DFT results

[r2SCAN meta-GGA] Y2NiSi2 in C2/m: minimum interatomic distance = 2.373 Å
[r2SCAN meta-GGA] double perovskite IrLa2MgO6: minimum interatomic distance = 1.999 Å
[r2SCAN meta-GGA] La3Au2Si4 in C2/m: minimum interatomic distance = 2.382 Å
[r2SCAN meta-GGA] monoclinic Zr2Te in C2/m: minimum interatomic distance = 2.922 Å
[DFT (PBEsol)] AuAsTe in C2/m: minimum interatomic distance = 2.510 Å